1. RaMnSbF in P4/nmm, (100) surface, 9.0 Å film: r2SCAN meta-GGA (remark: not the ground state) net magnetization 0.84 μB per atom
2. DyNiIn2 intermetallic in Cmcm, no. 63: PBEsol+U net magnetization 1.30 μB per atom